We ran HSE06 on a (100)-oriented ordered Zr₀.₅Ti₀.₅O₂ surface (I4̄m2) (slab thickness = 9.7 Å) and found that its electron affinity (EA) is 3.44 eV. We ran PBE+D3(BJ) on a 2D sheet of 1T-SnSSe (2 monolayers) and found that its mean nearest-neighbor separation is 2.639 Å, its thickness excluding van der Waals radii is 8.993 Å and its average interlayer distance d is 5.917 Å. We ran HSE06@PBE on a sheet of BiSbSeTe2 (C2/m) (2 layers) and found that its theoretical band gap E_g is 0.69 eV. We ran LDA on Ni₃Ru₅Ge₂Si₂ (Pm) (remark: doubtful: it includes the strain energy of another functional's geometry) and found that its enthalpy of mixing ΔH_mix from the Pmn21 end members Ni₄GeSi and Ru₄GeSi is 38.43 meV/atom. When the hafnium tin sulfide HfSnS₄ (Imma) is calculated with PBEsol, the theoretical direct gap E_g,dir is 0.328 eV. We ran PBEsol on a (100)-oriented HInO₂ surface (Pmn2₁) (slab thickness = 8.2 Å) and found that its separation of the film's two opposite outermost atomic planes is 6.857 Å and its smallest interatomic separation is 1.058 Å. We ran r2SCAN on neutral V_Hg (site 3 of 3) in Hg₄SnGeSe₈ (C2) (28-atom cell, chemical potentials of the pure elements) (remark: doubtful: it includes the strain energy of another functional's geometry) and found that its E_f is 1.57 eV. We ran LDA on a 2D sheet of MnPS₃ (C2/m) (1 monolayer) (remark: not the ground state) and found that its largest local spin magnetic moment μ_spin is 4.035 μB. When Sr_Ba in barium hafnium zirconium oxide Ba₂HfZrO₆ (P4/mmm) (substitution level 1/6) is calculated with PW91, the theoretical widest gap in the density of states around E_F is 3.248 eV and the theoretical HOMO-LUMO energy gap ΔE_HL is 3.248 eV. When ordered Cu₂Sb₀.₂₅As₀.₇₅ (Amm2) is calculated with PBE, the cell parameter a is 3.865 Å, the lattice constant b is 7.759 Å and the cell length c is 12.03 Å. We ran SevenNet-l3i5 (machine-learned potential) on neutral V_Cd in wurtzite CdTe (Te-rich limit, 36-atom supercell) and found that its E_f is 0.43 eV. When TiSnSiO6 (P1) is calculated with HSE06, the theoretical band gap E_g is 5.21 eV. We ran PBEsol on Cs8N2BrCl (F-43m) and found that its D_calc is 2.613 g cm⁻³, its mean nearest-neighbor separation is 2.887 Å, its cell parameter a is 14.53 Å, its mean nearest-neighbour (NN) distance of bromine for a coordination number of 4 is 3.553 Å and its mean nearest-neighbour (NN) distance of chlorine for a coordination number of 4 is 3.513 Å. We ran PBEsol on a (110)-oriented NaTlGeF₆ surface (F4̄3m) (slab thickness = 8.8 Å) and found that its electron affinity (EA) is 2.39 eV. We ran rigid-ion Morse (force field) on SrCaBa₂Zr₄O₁₂ (I4/mmm) and found that its maximum phonon frequency at Γ (simulation cell) is 967.1 cm⁻¹. When a (100)-oriented B₃Sb₂As surface (Imm2) (slab thickness = 5.4 Å) is calculated with SCAN (remark: doubtful: it includes the strain energy of another functional's geometry), the surface formation energy is 1.36 J/m2.